DFT results

* Fe3Si2O8 (P21/c): r²SCAN+U calculated Eg (direct) 1.40 eV
* WN (Cm): DFT (r2SCAN) superconducting Tc (mu* = 0.10) 0.00 K, superconducting Tc (mu* = 0.16) 0.00 K
* Sr3YIrO6 (R-3c), at 300 K: DFT (r2SCAN) lattice thermal conductivity (kL) 5.4 W/m·K, isotopically pure lattice thermal conductivity 5.4 W/m·K, lattice thermal conductivity at a crystallite size of 100 nm 4.0 W/m·K, lattice thermal diffusivity 2.2 mm²/s, isochoric heat capacity Cv 2.42 MJ/(m³ K), heat-capacity-weighted anharmonic phonon linewidth as a percentage of frequency 1.8
* rhombohedral NaGdSe₂ (R3̄m): r²SCAN+rVV10 energy above the convex hull 0.0 meV/atom, cohesive energy (E_coh) 4.66 eV/atom, crystal density 5.48 g cm⁻³
* SiOF2 (Pnna), holes: HSE06 with spin–orbit coupling (remark: The holes are so heavy that they may hop rather than move in bands, which the calculation assumes) Seebeck coefficient S at T = 300 K and doping concentration 1e+18 cm⁻³ 780 μV/K, Seebeck coefficient S at T = 300 K and doping concentration 1e+19 cm⁻³ 582 μV/K, Seebeck coefficient S at T = 300 K and doping concentration 1e+20 cm⁻³ 384 μV/K, Seebeck coefficient S at T = 300 K and doping concentration 1e+21 cm⁻³ 193 μV/K
* monoclinic CuPtTeO₆ (C2/c), temperature: 300 K: DFT (r2SCAN) a-axis phonon thermal conductivity κph 12 W/m·K, b-direction phonon thermal conductivity kph 14 W/m·K, κph ∥ c 5.1 W/m·K
* AgCd2AlS4 (I-42m), electrons: HSE06 with spin–orbit coupling Seebeck coefficient S at T = 600 K and doping concentration 1e+18 cm⁻³ -386 μV/K, Seebeck coefficient S at T = 600 K and doping concentration 1e+19 cm⁻³ -198 μV/K, Seebeck coefficient S at T = 600 K and doping concentration 1e+20 cm⁻³ -64 μV/K
* monoclinic BaSrTiSe₄ (P2₁/m): r²SCAN+rVV10 (remark: has imaginary modes; without LO-TO splitting) ω_max(Γ) 376 1/cm